Computed values

[PBEsol] Ba2PtNi [R3m]: total magnetic moment per atom = 0.03 μB per atom
[mBEEF] GdCuGa3 [I4mm], (100) surface, 8.2 Å film: total magnetic moment per atom = 1.45 μB per atom
[PBEsol] Nb6 S8 Sn1 [P3̄, #147]: a = 9.469 angstrom, lattice constant c = 3.356 angstrom
[r2SCAN] (100) Cu1 Pt2 surface [Cmcm, #63], film 7.5 angstroms in thickness: workfunction = 5.25 eV